Calculated properties

Crystal & Space group & Case & Method & Remark & Result \\
\hline
a-InGaO (In:Ga = 1:5) & - & Ga atom (bonded to 4 O at 1.83 to 1.86 Å) (the 2nd highest in coupling of 3 such), quenched sample no. 3, free of defects & LAK on r²SCAN geometries & such values missed their lab check; a learned potential made the glass & ⁷¹Ga quadrupolar coupling constant C_Q 13.4 MHz \\
the reaction Ti(N(CH3)2)Cl* → TiCl* + N(CH3)2* on Si/Ti-terminated C54-TiSi2(131) (axes a < b < c) & - & - & harmonic transition-state theory on rev-vdW-DF2 & this method missed its lab check on barriers; the saddle has no imaginary mode on a rigid slab & log10 of the forward rate constant in s⁻¹ at 200 °C -1.6; log10 of the forward rate constant in s⁻¹ at 300 °C 0.9; log10 of the forward rate constant in s⁻¹ at 400 °C 2.7; log10 of the reverse rate coefficient in s⁻¹ per surface site at 300 °C, for unit coverages of the reacting species 9.3 \\
AlAs (aluminum arsenide) & F$\bar{4}$3m & (111) biaxial tension, equal in-plane strains, zero out-of-plane normal stress & r²SCAN & - & ε$_{zz}$ at ε$_{xx}$ = ε$_{yy}$ = 24% -7.6 %; ε$_{zz}$ at ε$_{xx}$ = ε$_{yy}$ = 26% -8.1 % \\
antipolar orthorhombic (Pbca) ZrO$_{2}$ co-doped with 3.12 cat.% Ba and 3.12 cat.% W & - & relaxed lattice parameters and positions (zero stress), one Zr$_{30}$BaWO$_{64}$ SQS, no configurational averaging & r²SCAN+rVV10 & - & cell volume per cation 33.99 Å^3 \\
insertion channel of the gas-phase GeH$_{2}$ + SiH$_{3}$N(CH$_{3}$)$_{2}$ reaction leading to CH$_{3}$N(CH$_{3}$)SiH$_{2}$GeH$_{3}$ & - & - & ωB97X-D3(BJ) & - & partial charge on the product's silicon atom (Hirshfeld scheme) 0.28 e; partial charge on the product's germanium atom (Hirshfeld scheme) 0.14 e \\
amorphous SiO$_{2}$ surface carrying 4.1 × 10¹⁴ OH/cm² & - & band of the antisymmetric C-H stretch of CH3 bonded to C (2 modes per cell) at the reacting site after the step O-H* + SiMe3(OEt) → O-SiMe2(OEt)* + CH4, 1.5 nm² per periodic cell & rev-vdW-DF2 & such values missed their lab check in r2SCAN+rVV10; one small patch, and a learned potential made the glass; the product may have lower forms & intensity-weighted mean harmonic frequency 3018 cm-1 \\
gaseous SiF2(OH)2 & - & name: difluorodihydroxysilane & binary-encounter-Bethe (BEB) theory on G0W0 levels//ωB97X-D3(BJ) & this method missed its lab check & maximum of the total ionization cross section σ$_{ion}$(E) for electron collisions 8.24 Å² \\
second activated complex formed when an aqueous HF$_{2}$⁻ ion cleaves the silicon–nitrogen bond of the SiCN model compound Si(OH)$_{3}$-N(CH$_{3}$)SiH$_{3}$ & - & 3 further explicit waters, etchant at 1 mol/L, associative path; at this point: Si-N breaks & ωB97M-V/SMD//B3LYP-D4 & - & Si(central)–N(leaving) Wiberg index 0.22; intrinsic atomic orbital (IAO) charge on the Si center 1.93 e; net atomic charge of the leaving N from IAO population analysis -0.82 e \\